Crystal; Symmetry; System; Functional; Remark; Result
LiAlS₂; P3m1; ε_biax = +3% in the (0001) plane; PET-OMat-S (machine-learned potential); -; "elastic strain energy 12.10 meV atom⁻¹; mean in-plane stress (negative in compression) 3.063 GPa"
CdZn₂S₃; R3; ε_biax = +2% in the (0001) plane; DFT (PBE); -; "elastic strain energy 5.765 meV atom⁻¹; mean in-plane stress (negative in compression) 2.225 GPa"
VTaCSi; R3m; [0001] axis strained uniaxially by -2%; PET-MAD-S 1.6 (machine-learned potential); -; "elastic strain energy 4.691 meV atom⁻¹; uniaxial stress (tension positive) -5.850 GPa"
MoN; P6₃/mmc; ε_biax = +1% in the (0001) plane; rSCAN; doubtful: it includes the strain energy of another functional's geometry; elastic strain energy -0.665 meV atom⁻¹
ordered Ge₀.₅Si₀.₅O₂; P2; [001] axis strained uniaxially by -0.5%; rigid-ion Morse (force field); -; "elastic strain energy 0.057 meV atom⁻¹; uniaxial stress (tension positive) -0.272 GPa"
InGaP2; P3m1; +4.5% biaxial strain in the (0001) plane; GFN1-xTB (tight binding); -; "elastic strain energy 38.43 meV atom⁻¹; mean in-plane stress (negative in compression) 5.300 GPa"
ordered AlP₀.₅As₀.₅; R3m; sheared by +3.6% between the [0001] and [11̄00] axes; MACE-MPA-0 (machine-learned potential); -; "elastic strain energy 3.010 meV atom⁻¹; shearing stress (τ) 1.207 GPa"
La₂Y₂Lu₂O₉; P3m1; +2.4% [0001] uniaxial strain, lateral dimensions fixed; DFT (PBE); -; "elastic strain energy 3.985 meV atom⁻¹; uniaxial stress (tension positive) 3.611 GPa"
ScSbSe₂Te; R3m; +2.25% [11̄00] uniaxial strain, lateral dimensions fixed; MACE-MPA-0+D3(BJ) (machine-learned potential); -; "elastic strain energy 2.896 meV atom⁻¹; uniaxial stress (tension positive) 1.528 GPa"
W7Mo; C2/m; +1.5% biaxial strain in the (001) plane, other dimensions held; GFN1-xTB (tight binding); -; "elastic strain energy 13.44 meV atom⁻¹; mean in-plane stress (negative in compression) 7.802 GPa"
TiMoCoAu; P4mm; ε_biax = +0.8% in the (001) plane; PET-OMAD-S (machine-learned potential); -; "elastic strain energy 1.799 meV atom⁻¹; mean in-plane stress (negative in compression) 2.509 GPa"
hexagonal WC; P6̄m2; ε_biax = -0.5% in the (0001) plane; PET-OMat-S (machine-learned potential); -; "elastic strain energy 1.377 meV atom⁻¹; mean in-plane stress (negative in compression) -4.218 GPa"
Ga₅AlP₄As₂; Cm; ε_biax = -1.5% in the (100) plane; PET-OMat-S+D3(BJ) (machine-learned potential); -; "elastic strain energy 3.822 meV atom⁻¹; mean in-plane stress (negative in compression) -1.955 GPa"
Y₆AlC₂Pb; P4/mmm; ε_biax = -1% in the (001) plane; DFT (PBE); doubtful: it includes the strain energy of another functional's geometry; elastic strain energy 15.48 meV atom⁻¹
Ti₇Cu₃Al₄; P4mm; -3% (001) biaxial strain, out-of-plane dimension fixed; MACE-MPA-0 (machine-learned potential); -; "elastic strain energy 24.13 meV atom⁻¹; mean in-plane stress (negative in compression) -8.940 GPa"
2H-SiC; -; ε_biax = -1% in the (0001) plane; r2SCAN meta-GGA; -; "elastic strain energy 4.642 meV atom⁻¹; mean in-plane stress (negative in compression) -6.558 GPa"